According to BLYP, PdPt3O2Cl4 (C2/m) (remark: doubtful: it includes the strain energy of another functional's geometry) has an energy of mixing from Pd2OCl2 and Pt2OCl2 in the I41/amd structure of -4.744 meV/atom.
At the LAK level, PdPtOCl2 (C2/c) (remark: doubtful: it includes the strain energy of another functional's geometry) shows an energy of mixing from Pd2OCl2 and Pt2OCl2 in the I41/amd structure of -3.559 meV/atom.